DFT results

DFT-r2SCAN run on orthorhombic Mo₃Mn₃B₄ (molybdenum manganese boride) [Amm2], (102) facet finished: surface formation energy = 3.06 J/m^2
r2SCAN+rVV10 run on tetragonal Rb-Pb-Sn compound RbPb₂Sn₂(103) [I4/mmm] finished: surface formation energy = 0.38 J/m^2
r2SCAN+rVV10 run on AgSn4Se8 [R-3m], (0001) surface finished: surface formation energy = 0.31 J/m^2
DFT-r2SCAN run on defect chalcopyrite zinc thiogallate(100) [I-4] finished: surface formation energy = 0.62 J/m^2
DFT-r2SCAN run on monoclinic In₂Te₂S(021) [Cc] finished: surface formation energy = 0.38 J/m^2
r2SCAN+rVV10 run on Lu6FeBi2 [P-62m], (11-20) surface finished: surface formation energy = 1.16 J/m^2
DFT-r2SCAN run on CsSmMnSe3 [Cmcm], (041) surface finished: surface formation energy = 0.39 J/m^2
r2SCAN+rVV10 run on orthorhombic Cu₂HgSiTe₂Se₂(001) [Fmm2] finished: surface formation energy = 0.45 J/m^2
DFT-r2SCAN run on monoclinic Mg₆SeS₅(10-1) [C2/m] finished: surface formation energy = 0.47 J/m^2
DFT-r2SCAN run on tetragonal KInSe₂ (potassium indium selenide) [I-42d], (101) facet finished: surface formation energy = 0.34 J/m^2
r2SCAN+rVV10 run on keithconnite (Pd₂₀Te₇), (3-2-12) facet finished: surface formation energy = 1.17 J/m^2
DFT-r2SCAN run on Tb2RhIr [Fm-3m], (331) surface finished: surface formation energy = 1.52 J/m^2
r2SCAN+rVV10 run on Ba2Mn2Bi2O [P63/mmc], (10-14) surface finished: surface formation energy = 1.00 J/m^2
r2SCAN+rVV10 run on hexagonal ordered Ba₁.₅Sr₁.₅BiN(10-10) [P6₃/mmc] (remark: may be polar) finished: surface formation energy = 0.75 J/m^2
r2SCAN+rVV10 run on rhombohedral Sm₂Ga₂Te (samarium gallium telluride) [R-3m], (01-18) facet finished: surface formation energy = 1.16 J/m^2
DFT-r2SCAN run on tetragonal Ba₂S₃ (barium sulfide) [I4₁md], (101) facet (remark: may be polar) finished: surface formation energy = 0.54 J/m^2
DFT-r2SCAN run on orthorhombic K₂SbO₂(PO₄) [Pnma], (001) facet finished: surface formation energy = 0.21 J/m^2
r2SCAN+U run on triclinic MgMn₂(PO₄)₂(1-10) [P-1] finished: surface formation energy = 0.55 J/m^2
DFT-r2SCAN run on trigonal CaIr₂O₆ (calcium iridium oxide) [P-31m], (10-11) facet finished: surface formation energy = 1.06 J/m^2
DFT-r2SCAN run on triclinic Bi₆FeNb₃O₁₈ (bismuth iron niobium oxide) [P1], (10-1) facet finished: surface formation energy = 0.80 J/m^2
DFT-r2SCAN run on orthorhombic Y-Ni-Ga compound Y₃NiGa₁₀(010) [Pmmm], spin polarisation off finished: surface formation energy = 1.19 J/m^2
DFT-r2SCAN run on hexagonal Lu-Ni-Ga compound Lu₃NiGa₅(20-21) [P-62m], spin polarisation off finished: surface formation energy = 1.50 J/m^2
DFT-PBEsol run on LiY6Ni2 [Immm], (110) surface, no spin finished: surface formation energy = 0.91 J/m^2
DFT-r2SCAN run on half-Heusler hafnium nickel tin(210), spin polarisation off (remark: may be polar) finished: surface formation energy = 2.21 J/m^2
DFT-r2SCAN run on monoclinic Sc-Tc compound Sc₅Tc(101) [C2/m] finished: surface formation energy = 1.16 J/m^2
DFT-r2SCAN run on orthorhombic Cu-Zn-Al compound Cu₃Zn₂Al(100) [Cmmm] finished: surface formation energy = 1.36 J/m^2
DFT-r2SCAN run on Ga2TeSe2 [Cc], (100) surface finished: surface formation energy = 0.40 J/m^2
r2SCAN+rVV10 run on tetragonal Th-Pd-Ag compound ThPd₅Ag₂(116) [I4/mmm] finished: surface formation energy = 1.67 J/m^2
DFT-r2SCAN run on trigonal Rb₂Sc₄O₇ (rubidium scandium oxide) [P-31m], (11-20) facet finished: surface formation energy = 0.92 J/m^2
r2SCAN+rVV10 run on tetragonal germanium ditelluride (GeTe₂) [I-42d], (001) facet finished: surface formation energy = 0.38 J/m^2
DFT-r2SCAN run on monoclinic Sr₂YIrO₆ (strontium yttrium iridium oxide) [P2₁/c], (010) facet finished: surface formation energy = 1.38 J/m^2
DFT-r2SCAN run on CaS [F-43m], (110) surface finished: surface formation energy = 0.59 J/m^2